First-principles data

The reaction O-H* + VOCl3 → O-VOCl2* + HCl (first ligand exchange) on hydroxylated α-Al₂O₃(0001) surface (15.3 bridging OH nm⁻²) (1.37 nm² cell) was studied in transition-state theory on RPBE//r²SCAN+rVV10 (remark: r2SCAN+rVV10 missed its lab check on barriers; a higher saddle may lie on the way; the saddle covers only a later part of the step), where its log₁₀ of the rate of crossing the barrier from the gas, per free site, in s⁻¹, at p = 1 Torr and T = 400 °C equals -4.3.
Within PBEsol ΔSCF on r²SCAN+rVV10 geometries, a Ge atom (in Cl3Ge; bonded to 3 Cl, and to O of the surface) of reacted GeCl4 (split into Cl3Ge (on O) and Cl (on Hf)) on amorphous HfO₂ surface at a coverage of 6.7 OH per nm² (coverage 0.84 per nm²) (remark: not checked against measurements; one small patch, and a learned potential made the glass; a 3p hole stands in for the 3d one; other products may be lower) is found to have a germanium 3d5/2 core-electron binding energy shift (ΔCEBE) from Ge bonded to 4 Cl in gaseous GeCl₄ of -2.14 eV.
Within r²SCAN on HSE06 geometries, a complex of a substitutional gallium impurity at the silicon site and a substitutional arsenic impurity at the silicon site in low quartz (silicon(IV) oxide) (charge -1, spin 1/2, about C1 symmetry, nucleus: O with 1 Si at 1.62 Å and 1 As at 1.88 Å, 1.88 Å from the atom with the most spin) (remark: this charge is never the stable one; in a test radical the isotropic part was over 25% off the all-electron value) is found to have a ¹⁷O Fermi contact term of -109 MHz and an anisotropic part b of the ¹⁷O hyperfine interaction (A∥ = a_iso + 2b) of -43.9 MHz.
Within r²SCAN on an unrelaxed geometry taken from a crystal, gaseous Ni(C14H20Si2) (C14H20Si2 has SMILES C[Si](C)(c1ccc[cH-]1)[Si](C)(C)[c-]1cccc1) (from the crystal with space group P21/c, 8 formula units per primitive cell) is found to have an energy of S = 0 above S = 1 of 92 kJ/mol.
C diffusion along the Σ13 (31-40)[0001] symmetric tilt grain boundary in hcp Ru was studied in DFT (r2SCAN) (remark: this method missed its lab check), where its total activation energy for diffusion along [0001] equals 0.74 eV, its total activation energy for diffusion along [57̄20] equals 1.79 eV, its activation energy difference relative to bulk diffusion, along the easiest direction equals -0.72 eV and its activation energy in the easiest direction minus the bulk value, plus the segregation energy equals -1.94 eV.
The etch step (*Si)2(*SiF)SnF + F2(g) → (*Si)(*SiF)SnF2 + *SiF (F2 breaking the Sn-Si back bond; Sn in place of the reacting Si atom) on F/Si(100)-(2×1) with F-Si-Si-F dimers (1.18 nm² cell) was studied in r²SCAN+rVV10 (remark: its k-points omit Γ, so the gap may be too wide), where its energy of the highest occupied state of the initial slab, referenced to vacuum equals -6.86 eV, its slab conduction band minimum (CBM) including surface states, relative to vacuum, before reaction equals -5.47 eV, its position of the slab's highest occupied electronic level after the step and loss of any gaseous product (vacuum level set to zero) equals -7.17 eV and its vacuum-referenced energy of the slab's lowest unoccupied state after reaction and desorption of any volatile product equals -5.57 eV.
Within ωB97M-V//r²SCAN+rVV10, the reaction O-H* + InMe3 → O-InMe2* + CH4 (first ligand exchange) on Ge(100)-(2×1):OH,H with one OH and one H per dimer and the OH groups aligned along one side of the row (1.28 nm² cell) (remark: r2SCAN+rVV10 missed its lab check on barriers) is found to have an activation barrier relative to the adsorbed state of 1.03 eV, a transition-state energy relative to the separated reactants of -0.08 eV, an energy barrier of the reverse surface reaction, from adsorbed products of 1.74 eV and an E_a,overall incl. desorption (largest energy increase from any state to a later one) of 1.03 eV.
Within PBEsol on HSE06 geometries, a complex of an aluminum vacancy and a substitutional silicon impurity at the aluminum site in aluminium nitride (charge 0, spin 1, about C1 symmetry, nucleus: Al with 4 N at 1.87 to 1.89 Å, 1.89 Å from the atom with the most spin) (remark: the isotropic part lacks core polarization) is found to have an a_iso(²⁷Al) of -10.1 MHz and a ²⁷Al anisotropic hyperfine constant b (A∥ = a + 2b) of 0.61 MHz.